Calculated properties

Within r2SCAN+rVV10, monoclinic ZnB2O4 [C2] is found to have a cell volume per atom of 9.6 Å^3/atom.
Within r2SCAN meta-GGA, orthorhombic Zr3TcOs2 [Cmcm] is found to have a cell volume per atom of 18.2 Å^3/atom.
hexagonal Sc2HfN [P63/mmc] was studied in r2SCAN meta-GGA, where its calculated density equals 6.72 g cm⁻³, its energy above the lowest-energy combination of other phases equals 98 meV/atom, its cohesive energy of the solid equals 5.81 eV atom⁻¹ and its electronic DOS g(E_F) equals 0.86 per eV per atom.
monoclinic KBiS2 [P21/c] was studied in r2SCAN+rVV10, where its pressure coefficient of the mean refractive index equals 59.73 10⁻³ per GPa, its highest photoelastic stress coefficient equals 126.15 per TPa, its max. AOFM for longitudinal acoustic waves equals 1136.37 10⁻¹⁵ s³/kg and its largest Brillouin scattering figure of merit n⁷p²/ρv equals 4755 10⁻⁹ m² s/kg.
Within r2SCAN meta-GGA, hexagonal Ac3CuGeO7 [P63] is found to have a cell volume per atom of 15.3 Å^3/atom.
cubic LiLa3S4 [Pm-3m] was studied in r2SCAN+rVV10, where its cell volume per atom equals 24.5 Å^3/atom.
Within r2SCAN meta-GGA, orthorhombic Cu2ZrS3 [Pmma] is found to have a smallest principal effective mass of holes of 0.24 m_0, a m_h* along the heaviest direction of 1.26 m_0, a density of states effective mass of holes m_dh of 0.62 m_0, a splitting between the top two valence bands at the VBM of 0.17 eV, a closest approach in energy of the top valence band to the next lower band around the VBM of 0.09 eV and a depth of the highest opposite-spin valence state below the valence band maximum of 0.00 eV.
Within r2SCAN meta-GGA, cubic CoAlSi [F-43m] is found to have a calculated density of 4.67 g cm⁻³, an energy above the lowest-energy combination of other phases of 106 meV/atom, a cohesive energy of the solid of 4.65 eV atom⁻¹ and an electronic DOS g(E_F) of 0.62 per eV per atom.
Within r2SCAN+D4, LiBiSeBr2 [Cmc21] is found to have a magnetic moment of 0.00 Bohr magnetons per atom.
tetragonal YRu2Si2 [I4/mmm] was studied in anisotropic Eliashberg theory in r2SCAN, where its superconducting transition temperature from anisotropic Eliashberg theory with the r2SCAN functional equals 0.0 K.
Within isotropic Eliashberg theory in PBEsol, TiNb3Hg [I4mm] is found to have a T_c (isotropic Migdal–Eliashberg) of 6.5 K.
Cd5Zr2S4Cl10 [P2] was studied in a calculation of effective masses (r2SCAN on HSE06+D3's structure, without spin-orbit coupling) (remark: or more), where its heaviest principal electron mass equals 50 m_0 and its m_h* along the heaviest direction equals 50 m_0.
Within HSE06 with spin-orbit coupling, cubic Li2Te [Fd-3m] is found to have a HSE06 VBM valley splitting of 0.000 meV and an E_g^dir − E_g (HSE06+SOC) of 0.00 eV.
Within PBEsol, harmonic, rhombohedral Cu3PoS3Cl [R3m] (element: Cu) is found to have a PBEsol rms displacement of Cu along one axis at 298 K of 0.183 Å.
Within r2SCAN+rVV10, orthorhombic Tl2BiIBr4 [Pnma] is found to have a minimum optical vibrational frequency of 18 cm^-1 and a maximum vibrational wavenumber of 160 cm^-1.
Within r2SCAN meta-GGA, tetragonal RaGaBO4 [I-4] is found to have an ω_max(Γ) without LO-TO splitting of 915 cm^-1, a frequency ω of the phonon with the highest infrared intensity of 806 cm^-1, an IR intensity ratio I_max/ΣI of 51 %, an integrated intensity of the strongest infrared band of 3164 km/mol per formula unit and a summed intensity of all IR-active modes per unit volume of 62.09 km/mol per Å³.